First-principles data

tetragonal W2Co6Al3Cu (No. 107) | PET-OMat-S (machine-learned potential) | polycrystalline transverse sound velocity: 3.277 km s⁻¹ | Debye characteristic temperature from elastic data: 474.1 K
orthorhombic AlTiZnGa (No. 47) | vdW-DF-cx | formation energy: -0.45 eV/atom